Q: What does r²SCAN give for magnesium at the indium position in tetragonal Y$_5$Ag$_2$In [I4/mcm] (1-in-4 replacement)?
A: The unit-cell edge length a is 8.077 Å, the c-axis lattice parameter is 13.46 Å, the mean dopant–neighbour distance over the 10 closest atoms is 3.417 Å and the volumetric strain based on volume per atom is 0.689 %.

Q: What does optB88-vdW give for a free-standing 2D crystal of monoclinic NaOsOCl$_4$ [C2/m] (1L)?
A: The work function Φ is 7.05 eV.

Q: What does rVV10 give for a sheet of SnAt2 [P63mc] (1 layer)?
A: The harmonic mean of the directional hole effective masses is 0.789 m0.

Q: What does PBEsol give for a neutral Ga vacancy (site 2 of 3) in InGa3AlSb5 [Cm] (30-atom cell)?
A: The mean radial shift ⟨Δr⟩ of the defect's first neighbours (negative if inward) is -0.341 Å and the maximum host-atom displacement is 0.365 Å.

Task: estimate the PBEsol result for niobium at the titanium position in tetragonal Ti$_2$Rh [I4/mmm] (x_Nb = 10%).
Answer: DOS near E$_F$ (about ±0.4 eV) 0.633 states/eV per atom

Task: estimate the PBEsol result for gallium at the aluminum position in cubic V$_6$AlSn [Pm-3] (1-in-4 replacement).
Answer: DOS near E$_F$ (about ±0.4 eV) 1.391 states/eV per atom, spin polarization near the Fermi level -6.63 %, net spin magnetic moment per cell 5.162 Bohr magnetons and maximum site-projected spin moment 0.167 Bohr magnetons

Q: What does rev-vdW-DF2 give for indium at the aluminum position in trigonal Sc$_3$CoAl$_3$Sn$_2$ [P31m] (1-in-9 replacement)?
A: The DOS near E$_F$ (about ±0.4 eV) is 0.465 states/eV per atom.

Task: estimate the PBEsol result for the (101) tetragonal Ru$_2$CoAl$_3$ surface [P4/mmm] (13.9 Å thick film).
Answer: work function Φ 4.20 eV

Task: estimate the rVV10+U result for P substituting for O in O1-NiO2 [P-3m1] (1 in 18).
Answer: net spin magnetic moment per cell 1 Bohr magnetons and maximum site-projected spin moment 0.922 Bohr magnetons

Q: What does PBEsol give for the (110) orthorhombic CdSnHg$_2$Se$_4$ surface [Pmn2$_1$] (11.4 Å thick film)?
A: The γ$_{surf}$ is 0.10 J/m^2.

Q: What does r²SCAN give for sodium at the strontium position (15-fold site) in triclinic Sr$_3$PtSn$_3$ [P-1] (1-in-12 replacement)?
A: The substitutional energy is 1.39 eV.

Task: estimate the MACE-MPA-0 (machine-learned potential) result for the (001) tetragonal CaNi$_4$Ge$_6$ surface [I-42m] (8.7 Å thick film).
Answer: γ$_{surf}$ 0.80 J/m^2